First-principles data

Within LAK on r2SCAN geometries, InAlP2 (P-4m2) with Ge on 6.25% of the Al sites (6.8×10²⁰ cm⁻³) (ordered alloy, periodic array of neutral dopants, at the undoped r2SCAN lattice, no spin-orbit coupling) (remark: not checked against measurements) is found to have a magnetic moment per dopant of 1 μB, a magnetic moment on Ge of 0.20 μB and a magnetic moment on Ge's neighbors of 0.31 μB.
Within LAK on r2SCAN geometries, Ta-doped Zn₂SnO₄ (P₄₁₂₂), 6.25% Ta_Zn, 1.5×10²¹ cm⁻³ (periodically repeated neutral dopants, site with 6 O neighbors and point symmetry 1, r2SCAN lattice constants of the pristine host, no SOC) (remark: not checked against measurements; its carriers are neither clearly free nor bound) is found to have a magnetic moment per dopant of 0.91 μB, a magnetic moment on Ta of 0.63 μB and a magnetic moment on Ta's neighbors of 0.06 μB.
Within TASK on r2SCAN+rVV10 geometries, HfS2 (P-3m1) with Ta on 4.17% of the Hf sites (6.2×10²⁰ cm⁻³) (bulk layered crystal, periodic array of neutral dopants, at the undoped r2SCAN+rVV10 lattice, site symmetry -3m, no spin-orbit coupling) (remark: not checked against measurements; another form is close in energy, and other methods may prefer it) is found to have a magnetic moment per dopant of 1 μB, a magnetic moment on Ta of 0.54 μB and a magnetic moment on Ta's neighbors of -0.05 μB.
Within LAK on r2SCAN geometries, the P63mc phase of GaN incorporating 1.2×10²¹ Hg atoms per cm³ in place of 2.78% of its Ga atoms (periodically repeated neutral dopants, lattice constants fixed at the undoped r2SCAN values, no SOC) (remark: not checked against measurements; its carriers are neither clearly free nor bound) is found to have a magnetic moment per dopant of 1 μB, a magnetic moment on Hg of 0.08 μB and a magnetic moment on Hg's neighbors of 0.50 μB.
Si (Fd-3m) substitutionally doped with 1.5×10²¹ cm⁻³ Cd (3.12 at.%) (periodically repeated neutral dopants, lattice constants fixed at the undoped r2SCAN values, no SOC) was studied in HSE06 on r2SCAN geometries (remark: not checked against measurements; unreliable, as the coarse k-mesh may polarize the carriers falsely; its carriers are neither clearly free nor bound), where its magnetic moment per dopant equals 2 μB, its magnetic moment on Cd equals 0.20 μB and its magnetic moment on Cd's neighbors equals 0.41 μB.
InAlP₂ (P-4m2) doped with carbon to 3.4×10²⁰ cm⁻³ (3.12% of the indium sites) (chemically ordered alloy, neutral supercell dopants, host r2SCAN lattice constants, m site symmetry, SOC neglected) was studied in TASK on r2SCAN geometries (remark: not checked against measurements; another form is close in energy, and other methods may prefer it), where its magnetic moment per dopant equals 1 μB, its magnetic moment on C equals 0.40 μB and its magnetic moment on C's neighbors equals 0.01 μB.
Within TASK on r2SCAN geometries, Ge (Fd-3m) with Mn on 1.56% of the Ge sites (6.8×10²⁰ cm⁻³) (periodic array of neutral dopants, at the undoped r2SCAN lattice, no spin-orbit coupling, conduction band edge taken at L) (remark: not checked against measurements; its carriers are neither clearly free nor bound) is found to have a magnetic moment per dopant of 3.26 μB, a magnetic moment on Mn of 4.02 μB and a magnetic moment on Mn's neighbors of -0.47 μB.
2H-WSe₂ (P63/mmc) containing 2.0×10²¹ cm⁻³ substitutional Sb_Se defects (6.25% of Se sites) (bulk layered compound, periodic impurities in the neutral charge state, lattice vectors from r2SCAN+rVV10 before doping, SOC off) was studied in TASK on r2SCAN+rVV10 geometries (remark: not checked against measurements), where its magnetic moment per dopant equals 0.77 μB, its magnetic moment on Sb equals 0.11 μB and its magnetic moment on Sb's neighbors equals 0.28 μB.